First-principles data

Crystal & Space group & Case & Theory & Remark & Result & measured \\
\hline
InGa2AlP4 & Amm2 & -2% biaxial strain in the (100) plane & GW (G₀W₀@PBE) & - & theoretical smallest direct gap 1.796 eV & - \\
tetragonal YRu$_2$P$_2$ & I4/mmm & - & DFT (PBEsol) & - & volume 15.4 Å³ per atom & - \\
orthorhombic W$_3$Nb$_2$ & Fmmm & - & PET-OMAD-S (machine-learned potential) & - & shear modulus (Hill average) 77.87 GPa; Young's modulus (Hill average) 209.3 GPa; Poisson's ratio (Hill average) 0.344; longitudinal speed of sound in a polycrystal 4.683 km/s; transverse speed of sound in a polycrystal 2.283 km/s; elastic Debye temperature 300.6 K & - \\
tetragonal TaSbO$_5$ & I4mm & at a pressure of 9 GPa & DFT (PBEsol) & - & theoretical smallest direct gap 2.042 eV & - \\
beta-tin Si & I41/amd & +1.2% uniaxial strain along [110] & GFN1-xTB (tight binding) & - & density of states within about 0.2 eV of the Fermi level 0.529 states/eV per atom; mean Fermi velocity 8.153 10⁵ m/s; energy relative to the unstrained cell 1.347 meV/atom; uniaxial stress, positive in tension 2.324 GPa & - \\
wurtzite AlSb & P6$_3$mc & - & r2SCAN meta-GGA & - & theoretical band gap 1.44 eV & AlSb (zincblende, F-43m): band gap 1.58 eV (300 K) \\
trigonal PtSnWSe$_6$ & P3m1 & at a pressure of 1 GPa & r²SCAN+rVV10 & - & density of states within about 0.2 eV of the Fermi level 0.175 states/eV per atom & - \\
monoclinic CoPt$_3$Ni$_2$ & C2/m & - & SevenNet-l3i5 (machine-learned potential) & - & lowest optical phonon at the zone centre (negative if imaginary) 80.43 cm⁻¹ & - \\
tetragonal TiZrN$_2$ & P4/mmm & at a pressure of 2 GPa & PET-MAD-S 1.6 (machine-learned potential) & - & lowest optical phonon at the zone centre (negative if imaginary) 198.8 cm⁻¹ & - \\
PdIr & R-3m & - & DFT (PBE) & - & volume 14.8 Å³ per atom & - \\
tetragonal MgZnO$_2$ & I-42d & (100) plane strained biaxially by +1% & DFT (PBEsol) & - & energy relative to the unstrained cell 0.622 meV/atom; mean in-plane stress, positive in tension 0.892 GPa & - \\
tetragonal MnFeNi$_6$ & P4/mmm & (110) plane strained biaxially by -2.25% & DFT (PBEsol) & - & magnetic moment 1.17 μB per atom & - \\
orthorhombic BiNbSe$_4$ & Cmmm & - & AM05 & - & density of states at the Fermi level 0.248 states/eV per atom & - \\
monoclinic Cu$_2$InAlO$_4$ & C2/m & shear strain of +4.5% between the [001] and [010] directions & DFT (PBEsol) & - & mean distance to the nearest neighbour 1.882 Å; shortest distance from Cu to its first shell of neighbours 1.837 Å; longest distance from Cu to its first shell of neighbours 1.843 Å & - \\
MnAs & F-43m & - & DFT (PBE) & - & density of states within about 0.2 eV of the Fermi level 0.791 states/eV per atom; mean Fermi velocity 5.004 10⁵ m/s; spin polarisation near the Fermi level -2.86 %; largest spin moment on one atom 3.213 μB & MnAs (P63/mmc): ordered moment 2.7 μB (powder, for Mn, 293 K, form factor extrapolated to H = 0, neutron diffraction) \\
tetragonal BaNi$_2$As$_2$ & - & (001) plane strained biaxially by +1.5% & MACE-MPA-0 (machine-learned potential) & - & volume 20.4 Å³ per atom & - \\
IrCo2 & I4/mcm & - & MACE-MPA-0 (machine-learned potential) & - & lowest optical phonon at the zone centre (negative if imaginary) -77.71 cm⁻¹ & - \\
rhombohedral In$_3$AlO$_6$ & R3 & (11-20) plane strained biaxially by +0.5% & r2SCAN meta-GGA & - & volume 11.6 Å³ per atom & - \\
monoclinic Cd$_2$SSe & Cm & Cm ordered phase, 50% dissimilar pairs & PET-OMAD-S (machine-learned potential) & - & energy relative to the Cm order with 44% unlike pairs -0.884 meV/atom & - \\
FePdNi2 & R3m & - & DFT (PBEsol) & - & volume 11.9 Å³ per atom & - \\
monoclinic MgZn$_7$O$_8$ & Pm & - & DFT (PBEsol) & - & lattice constant a 5.608 Å; lattice constant b 3.247 Å; lattice constant c 10.42 Å; density 5.339 g/cm³; mean distance to the nearest neighbour 1.971 Å; β of the conventional cell 90.00 ° & - \\
tetragonal PbAl$_2$HfO$_6$ & P4/mmm & - & HSE06@PBE & - & theoretical smallest direct gap 4.114 eV & - \\
monoclinic B$_4$N$_3$P & Cm & - & WC & - & hole mass (harmonic mean over directions) 0.347 m_e & - \\
cubic TiTaRuCo & F-43m & at a pressure of 2 GPa & DFT (PBE) & doubtful: the run may have ended in a false, metastable or unconverged electronic or spin state & density of states within about 0.2 eV of the Fermi level 1.379 states/eV per atom; mean Fermi velocity 2.797 10⁵ m/s; largest spin moment on one atom 0.000 μB & - \\